First-principles data

* Se–Ga pair in 15-µm-thick silicon with a doping concentration of 1×10¹⁴ cm⁻³: VASP (PBE, full mesh) last level's depth under the conduction edge 0.363 eV, log10 of the dark current -17.6 A/cm²